NbOBrI2 (C2), neutral Br vacancy, 30-atom cell; HSE06+D3(BJ); computed widest gap near the Fermi level: 1.133 eV; computed gap between filled and empty levels: 0.510 eV; net spin moment of the cell: 1 μB
H$_{6}$NC$_{2}$OCl (P2$_{1}$/m); HSEsol; computed widest gap near the Fermi level: 5.819 eV; computed gap between filled and empty levels: 5.819 eV
BaCdS$_{2}$ (Pnma); hybrid DFT (HSE06); computed widest gap near the Fermi level: 2.806 eV; computed gap between filled and empty levels: 2.806 eV
Rb2MgFeH6 (P-3m1); DFT-PBEsol; computed widest gap near the Fermi level: 1.403 eV; computed gap between filled and empty levels: 1.403 eV
MgZn$_{3}$Se$_{3}$Te (P3m1), $\mathrm{Bi_{Te}}$, on 1 of 4 sublattice sites; hybrid DFT (HSE06) (remark: doubtful); computed widest gap near the Fermi level: 0.561 eV; net spin moment of the cell: 0.000 μB; largest spin moment on one atom: 0.000 μB
Zn8S5Se2Te (P3m1), neutral Te-on-Zn antisite (site 5 of 8), 48-atom cell; hybrid DFT (HSE06); computed widest gap near the Fermi level: 0.523 eV; computed gap between filled and empty levels: 0.523 eV; net spin moment of the cell: 0.000 μB; largest spin moment on one atom: 0.000 μB
PbTi$_{2}$O$_{5}$ (Pmmn); DFT (LDA); computed widest gap near the Fermi level: 2.618 eV; computed gap between filled and empty levels: 2.618 eV
ZnIn$_{2}$VO$_{6}$ (P1), $\mathrm{Se_{O}}$ (site 3 of 6), on 1 of 18 sublattice sites; hybrid DFT (HSE06); computed widest gap near the Fermi level: 2.489 eV; computed gap between filled and empty levels: 2.489 eV; net spin moment of the cell: 3 μB; largest spin moment on one atom: 0.819 μB